Computed values

1. fluorite-type platinum dialuminide in Fm-3m, Cd substitutional on Al, 1-in-16 replacement: PBEsol energy of substitution 1.32 eV
2. Rb2LiCrBr6 in P-3m1: LDA maximum local spin moment 2.884 μB